non-crystalline InGaZnO4, O atom (bonded to 2 In and 1 Ga; to 2 In and 2 Ga without the defect; 3.73 Å from the defect) at an O vacancy holding two H (charge +2; as one H on metal and a hydroxyl; the missing O was bonded to 2 In, 1 Ga and 1 Zn; nearest metals In at 2.0 Å, Zn at 2.1 Å, Ga at 2.3 Å, In at 2.8 Å and Zn at 3.2 Å)
functional: r2SCAN
remark: not checked against measurements; a learned potential made the glass; without the cell's charged background, about 0.2 eV higher per unit of positive charge; with the core hole its sign may differ
initial-state O 1s core-level shift (CLS) from the mean O binding energy in the defect-free film: 0.24 eV
initial-state O 1s core-level binding energy shift relative to the same atom in the defect-free structure: 0.09 eV